Simulation summary

Ni2CdTeO6 [R3] / r2SCAN / magnetization M: 0.00 μB per atom
ZnCsF4 [C2/c] / r2SCAN / magnetization M: 0.00 μB per atom
Hf3Mg5 [P4/mmm] / r2SCAN+rVV10 / magnetization M: 0.00 μB per atom
SnBa2As2 [P21/c] / r2SCAN+rVV10 / magnetization M: 0.00 μB per atom
ScFeIr [Imma] / r2SCAN / magnetization M: 0.85 μB per atom
ZrHfN2 [R-3m] / PBEsol / magnetization M: 0.00 μB per atom
CuAlP2Se6 [R3] / HSE06+D3 / magnetization M: 0.00 μB per atom
In2Ni3La [P-62m] / r2SCAN (remark: the magnetic order is undecided) / magnetization M: 0.08 μB per atom
InNaS2 [R-3m] / r2SCAN / magnetization M: 0.00 μB per atom
Ba24Te15SO72 [P3m1] / r2SCAN / magnetization M: 0.00 μB per atom
Ti3YN4 [Pm-3m] / r2SCAN+rVV10 (remark: the magnetic order is undecided) / magnetization M: 0.00 μB per atom
Ga4Rh5Ta [R-3m] / r2SCAN (remark: the magnetic order is undecided) / magnetization M: 0.07 μB per atom
CdMg2SeS2 [Cmc21] / r2SCAN / magnetization M: 0.00 μB per atom
WZr2O6 [C2/m] / r2SCAN+U+rVV10 / magnetization M: 0.00 μB per atom
Ti5YN4 [C2/m] / r2SCAN / magnetization M: 0.00 μB per atom
Hf4N [Cmce] / r2SCAN / magnetization M: 0.00 μB per atom
TaBi3O7 [P-1] / r2SCAN / magnetization M: 0.00 μB per atom
KCuO [Cmcm] / r2SCAN / magnetization M: 0.00 μB per atom
Zn11Pr [I41/amd] / r2SCAN (remark: 4f moments left out) / magnetization M: 0.00 μB per atom
Nb3Se4 [P63/m] / PBEsol / magnetization M: 0.00 μB per atom
K2Se2O7 [C2/c] / r2SCAN / magnetization M: 0.00 μB per atom
Ag16PbMg7Ge8O32 [I-4] / r2SCAN / magnetization M: 0.00 μB per atom
TmAuSn [F-43m] / r2SCAN (remark: 4f moments left out) / magnetization M: 0.00 μB per atom
Ti3Sr3O8 [P4/mmm] / r2SCAN (remark: the magnetic order is undecided) / magnetization M: 0.00 μB per atom